Q: What does DFT (LDA) give for ScGaN2 [P3m1] (at 6 GPa)?
A: The volume is 12 Å³ per atom.

Task: estimate the hybrid DFT (HSE06) result for rhombohedral Mg2AlBiO6 [R3] (+1.6% (0001) biaxial strain, out-of-plane dimension fixed).
Answer: mean electron effective mass 0.41 electron masses

Task: estimate the DFT (r2SCAN) result for trigonal Nb2C [P-3m1] (+3.6% shear, axes [1-100] and [11-20]).
Answer: theoretical band gap 0.0 eV
When unstrained NbC0.5 (alloy, orthorhombic) is measured, the band gap is 0 eV (a metal, no gap).

Q: What does MACE-MPA-0 (machine-learned potential) give for CrCu2 [Pnma] (remark: not the ground state)?
A: The formation energy is 0.3 eV per atom.